Simulation summary

With r2SCAN+rVV10, we obtain for the etch step (*O)3Si(CH3) + HF(g) + NH3(g) → (*O)2SiF(CH3) + *OH + NH3(g) (HF breaking the Si-O back bond, with NH3 as the proton's relay) on a-SiO2 with 4.1 Si-CH3 groups/nm² (Si site, reactant r(Si-O) = 1.62, 1.64, 1.67 Å and r(Si-C) = 1.85 Å, rupture of the 1.62 Å bond, A_cell = 1.45 nm²) (remark: may include the release of crowding strain; one patch of a glass that a learned potential made; one site of one small amorphous model) a ΔE_ZPE (separated reactants → separated products) of 0.07 eV.
Calculations on β-LiPb (Pm-3m) (r2SCAN structure) with HSE06 + Boltzmann transport with a constant relaxation time (remark: the same calculation in r2SCAN missed its lab check on Hall coefficients for a constant mean free path; the lattice has imaginary phonons at 295 K in one or more functionals) yield a weak-field ordinary Hall coefficient at 295 K of -0.153 ×10⁻¹⁰ m³/C.
Calculations on interstitial H in the subsurface of Co/Si-terminated CoSi(100) (weakest-bound H at 10.3 atoms/nm² (8/cell), most stable subsurface site at depth ≤ 2.15 Å, others still adsorbed) with RPBE on rescaled rev-vdW-DF2 geometries (remark: the same calculation in rev-vdW-DF2 missed its lab check on pure metals; metastable, as a structure with two adatoms bonded lies lower; reference state: metastable, as a structure with two adatoms bonded lies lower) yield an energy relative to adsorbed H of 0.90 eV.
With r2SCAN+rVV10 on rescaled r2SCAN geometries, we obtain for one N atom captured by the Al monovacancy in cubic platinum dialuminide (#225) (N coordinated by 4 Al, one Pt displaced from its lattice site onto the Al sublattice, vacancy formation energy included, N from NH3 releasing H2, elemental Al reference) (remark: not checked against measurements) an E_sol (no ZPE) of 3.56 eV and a solution energy including r2SCAN zero-point energy of 3.12 eV.
Calculations on (cyclopentadienyl)tris(dimethylamido)hafnium adsorbed on a full inhibitor layer of hexafluoroacetylacetone (enol) (bound by Hhfac → C5HO2F6* + ½ H2; 2.5 per nm²) on bare Ru(0001) (1.57 nm² cell, gas at 10 Pa) with transition-state theory on r2SCAN+rVV10 (remark: not checked against measurements; with estimated vibrations) yield a log10 θ_mol,eq (fractional, non-reactive) at 250 °C of -8.1.
Calculations on the gas-phase dissociation TeMe(SiH3) → Te(SiH3) + CH3 with CCSD(T)//ωB97X-D3(BJ) (remark: not checked against measurements) yield a 0 K bond dissociation energy of 2.18 eV.
With ωB97M-V//ωB97X-D3(BJ), we obtain for the gas-phase dissociative electron attachment e⁻ + HfCl3(NHMe) → HfCl2(NHMe) + Cl⁻ (remark: not checked against measurements) a thermochemical onset at 0 K of 1.73 eV.
Calculations on Al-site Ru (Ru_Al) in cubic nickel monoaluminide (#221) with r2SCAN yield a partial charge on ruthenium from Bader analysis of -0.87 e, a Ru magnetic moment of 0.0 Bohr magnetons, a relaxation volume of 1.6 Å³, a minimum Ru-Ni distance of 2.56 angstrom and a minimum Ru-Al distance of 2.78 angstrom.